Cu2O(100) with 5.6 bridging OH per nm² (a model of copper's native oxide), reaction C6H6N* + H2O → aniline + OH* at a full inhibitor layer of aniline (bound by aniline + OH* → C6H6N* + H2O; 4.2 per nm²), 1.43 nm² cell, gas at 10 Pa; transition-state theory on rev-vdW-DF2//r²SCAN+rVV10 (remark: r2SCAN+rVV10 missed its lab check on layers' densities and losses; a higher saddle may lie on the way; an unconfirmed saddle; the top comes before the co-reactant splits; with estimated vibrations); log10 of the net rate per site in s⁻¹ at 150 °C, ignoring competing reactions: -8.8; log10 of the net rate per site in s⁻¹ at 250 °C, ignoring competing reactions: -6.6; log10 of the net rate per site in s⁻¹ at 350 °C, ignoring competing reactions: -5.2; log10 of the net rate per site in s⁻¹ at 450 °C, ignoring competing reactions: -4.2
amorphous InGaZnO4 of low density (5.24 g/cm³), O atom (bonded to 2 In and 2 Ga; to 2 In and 1 Ga without the defect; 2.75 Å from the defect) at an O vacancy holding two H (charge 0; as two H on metals; the missing O was bonded to 1 In, 1 Ga and 1 Zn; nearest metals Ga at 1.7 Å, Zn at 1.8 Å, In at 2.7 Å, Zn at 2.8 Å and In at 3.5 Å); LAK on r²SCAN geometries (remark: such values missed their lab check; a learned potential made the glass); C_Q(¹⁷O): 2.26 MHz
dipolar dissociation (DD) channel e + TiH₃Cl → Cl⁻ + [TiH₃]⁺ + e (gas phase, rearranged cation); ωB97M-V//ωB97X-D3(BJ) (remark: not checked against measurements; unsure, as CCSD(T) disagrees); Eth (thermochemical, 0 K): 7.81 eV
In-Ga-Zn oxide (amorphous, 1:3:2 metal atomic ratio), O atom (of a hydroxyl; neighbours Ga at 1.85 Å (which has 4 O), Zn at 2.12 Å (5 O); H at 0.968 Å; 0.97 Å from the defect) at interstitial H (charge +1; as a hydroxyl; nearest metals Ga at 2.4 Å, Zn at 2.5 Å, Zn at 2.8 Å, Zn at 2.9 Å and Zn at 2.9 Å); r2SCAN meta-GGA (remark: such values missed their lab check; a learned potential made the glass); C_Q(¹⁷O): 7.19 MHz; quadrupolar asymmetry: 0.74